ZrTiSe2S2 in P2/m was studied in HSE06+D3(BJ) (remark: doubtful: the cell and its end members may not have kept one structure), where its enthalpy of mixing ΔH_mix from the P2/m end members ZrTiS4 and ZrTiSe4 equals 11.54 meV atom⁻¹.